Computed values

Q: What does DFT-r2SCAN give for BaCaFeRuO6 in R3?
A: The net spin moment is 0.00 Bohr magnetons per atom.

Q: What does DFT-r2SCAN give for the magnesium iron indium sulfide MgFeInS4 in Imma?
A: The volume per atom is 20.4 Å³/atom.

Q: What does DFT-r2SCAN give for the molybdenum osmium hydride MoOsH in Pmma?
A: The volume per atom is 10.4 Å³/atom.

Task: estimate the DFT-PBE result for HfMoSi in P-62m.
Answer: G-modulus 88 GPa and elastic modulus 229 GPa